First-principles data

With DFT-r2SCAN, we obtain for ThAm2O6 (P-3m1) a reflectance at 450 nm of 14 %, a reflectance at 550 nm of 11 %, a reflectance at 633 nm of 9 % and a reflectance at 650 nm of 8 %.
Calculations on Mg4As2O (I4/mmm) with DFT-r2SCAN yield an average volume per atom of 16.4 Å³/atom.
Calculations on K3Ca(AsO4)2 (C2/m) with DFT-r2SCAN yield an effective density of states for holes at T = 300 K of 2e+20 per cm³, a valence-band separation Ev1 − Ev2 within the VBM spin channel of 0.01 eV and a ΔE to VB top of opposite spin of 0.03 eV.
With DFT-r2SCAN, we obtain for BaPtCuGa (R3m) a magnitude of the Cu quadrupole coupling constant of 37.1 MHz, a maximum copper nuclear quadrupole resonance (NQR) frequency of 18.6 MHz, a Vzz at the Ga nucleus of 12.8 ×10²¹ V/m², a η of the EFG at Ga of 0.00, a magnitude of the Ga quadrupole coupling constant of 53.1 MHz and a maximum gallium nuclear quadrupole resonance (NQR) frequency of 26.6 MHz.
Calculations on Ba4PoSeI2 (P2/m) with r2SCAN+rVV10 yield a minimum Ba–Se interatomic distance of 3.27 Å, a minimum Ba–Po interatomic distance of 3.44 Å and a minimum Ba–I interatomic distance of 3.48 Å.
Calculations on Pd5Cu5Au2 (C2/m) with DFT-r2SCAN yield a CIELAB lightness of 82, a color coordinate a* of 1, a colour coordinate b* of 5 and a C*ab of 5.
With DFT-r2SCAN, we obtain for Hf2Pd2Sn (P4/mbm) a product of resistivity and electron mean free path along the least favourable axis of 32.7 ×10⁻¹⁶ Ω m².
Calculations on Cu2HfS3 (P2_1/m) with DFT-r2SCAN yield an atomisation energy per atom including spin-orbit effects of 4.79 eV per atom.
Calculations on Pd3SbAs (C2/m) with DFT-r2SCAN yield an average Bader volume of Pd of 17.4 Å³, an average Bader volume of Sb of 20.8 Å³ and an average Bader volume of As of 17.3 Å³.
With DFT-r2SCAN, we obtain for CaYPd6 (P4/mmm) an average Ca Bader charge of 1.33 e, an average Y Bader charge of 1.75 e and an average Pd Bader charge of -0.51 e.
Calculations on CsHg2AlSe4 (I222) with r2SCAN + SOC yield a r2SCAN band gap with spin-orbit coupling of 1.67 eV.
With DFT-r2SCAN, we obtain for V2BC (Cmcm) an average Bader volume of V of 8.2 Å³, an average Bader volume of B of 9.3 Å³ and an average Bader volume of C of 10.6 Å³.
With DFT-r2SCAN, we obtain for CaLaZnSi3 (Fmmm) an average volume per atom of 21.3 Å³/atom.
Calculations on Pt8Zn (I4/mmm) with DFT-r2SCAN yield a g(EF) of 0.86 per eV per atom.
With DFT-r2SCAN, we obtain for ZnBe2Se3 (Cc) a 3d orbital population per Zn atom (occupied states) of 10, a zinc 3d band centre (filled states only, valence band top at zero) of -6.38 eV, a 4p orbital population per Se atom (occupied states) of 4.6 and a selenium 4p band centre (filled states only, valence band top at zero) of -2.67 eV.
With DFT-r2SCAN, we obtain for Y3Al4Ge2 (C2/m) an Y 4d partial density of states at the Fermi level per eV per Y atom of 0.53, an Al 3p partial density of states at the Fermi level per eV per Al atom of 0.15, a Ge 4s partial density of states at the Fermi level per eV per Ge atom of 0.024 and a Ge 4p partial density of states at the Fermi level per eV per Ge atom of 0.095.
With DFT-r2SCAN, we obtain for LiAu2Zn2 (C2/m) a 5d orbital population per Au atom (occupied states) of 9.8, a mean energy of the filled gold 5d states measured from the Fermi level of -4.97 eV, a 3d orbital population per Zn atom (occupied states) of 10 and a mean energy of the filled zinc 3d states measured from the Fermi level of -7.69 eV.
With DFT-r2SCAN, we obtain for CaYMg2 (P4/mmm) an average Ca Bader charge of 1.21 e, an average Y Bader charge of 0.91 e and an average Mg Bader charge of -1.06 e.
Calculations on La3CoSiS7 (P6_3) with DFT-r2SCAN yield a bulk modulus B0 of 67 GPa.
Calculations on ZrGeF6 (P2/c) with r2SCAN+rVV10 shifted to the HSE06 gap yield a RI at 589 nm (along b) of 1.68, a refractive index for 589 nm light polarised at an angle of 8° to the a-axis of 1.70 and a refractive index at 589 nm approximately along c* of 1.74.
Calculations on ZrInAl2 (P4/mmm) with DFT-r2SCAN yield an average volume per atom of 18.8 Å³/atom.
Calculations on Cu(H3PO4)2(H2PO4)2 (P-1) with r2SCAN+U+rVV10 yield an enthalpy of formation of -1.68 eV per atom.
With r2SCAN+rVV10, we obtain for SrYBi (I4/mmm) an elastic tensor component C11 of 63.0 GPa, an elastic tensor component C12 of 23.6 GPa, an elastic tensor component C13 of 25.8 GPa, an elastic tensor component C33 of 76.4 GPa, an elastic tensor component C44 of 22.1 GPa and an elastic tensor component C66 of 35.8 GPa.
With DFT-r2SCAN, we obtain for LaRhF6 (Fm-3m) an average electron effective mass of 1.60 m_e.
With DFT-r2SCAN, we obtain for La3HfP5 (P6_3/mcm) an average interband ε₂ between 800 and 2500 nm of 8.2.
With DFT-r2SCAN, we obtain for Ce3NbO4S3 (Pbam) an effective density of states for holes at T = 300 K of 7e+20 per cm³, a valence-band separation Ev1 − Ev2 within the VBM spin channel of 0.00 eV and a ΔE to VB top of opposite spin of 2.19 eV.
With DFT-r2SCAN, we obtain for KSr(BH4)3 (Pna2_1) a magnitude of the Sr quadrupole coupling constant of 10.4 MHz and a maximum strontium nuclear quadrupole resonance (NQR) frequency of 1.59 MHz.
With r2SCAN+rVV10, we obtain for Tl2Au2PuSe4 (C2/m) an average Tl Bader charge of 0.57 e, an average Au Bader charge of -0.08 e, an average Pu Bader charge of 1.75 e and an average Se Bader charge of -0.69 e.
With r2SCAN+U, we obtain for Ba4Co6F19 (C2) a valence-band separation Ev1 − Ev2 within the VBM spin channel of 0.89 eV and a ΔE to VB top of opposite spin of 2.23 eV.
With DFT-r2SCAN, we obtain for Sr2Pd4Zn3Al (P-4m2) an interband part of Im ε(ω) at a photon energy of 0.5 eV of 83, an interband part of Im ε(ω) at a photon energy of 0.75 eV of 57, an interband part of Im ε(ω) at a photon energy of 1 eV of 41, an interband part of Im ε(ω) at a photon energy of 1.25 eV of 26, an interband part of Im ε(ω) at a photon energy of 1.5 eV of 20 and an interband part of Im ε(ω) at a photon energy of 2 eV of 12.
With DFT-r2SCAN, we obtain for YAuAl4Si2 (R-3m) a g(EF) of 0.20 per eV per atom.
With DFT-r2SCAN, we obtain for ZrAsSe (Immm) an enthalpy of formation of -1.28 eV per atom.